DFT results

| Crystal | Symmetry | Method | Total magnetic moment per atom [μB per atom] |
|---|---|---|---|
| strontium uranium oxide Sr3UO6 | P2_1/c | DFT-r2SCAN | 0.0 |
| Li3MgSn4 intermetallic | P4/mmm | DFT-PBEsol | 0.0 |
| Nb3ReOs2 intermetallic | P-3m1 | DFT-r2SCAN | 0.0 |
| SnGeRu2Se2 | Pm | r2SCAN+rVV10 | 0.0 |
| strontium copper antimonide SrCuSb2 | P4/nmm | DFT-r2SCAN | 0.0 |
| zavaritskite (BiOF) | P4/nmm | vdW-DF-cx | 0.0 |
| LiAlSi3O8 | C2 | DFT-r2SCAN | 0.0 |
| Rb2HgZnP2 | P-6m2 | r2SCAN+rVV10 | 0.0 |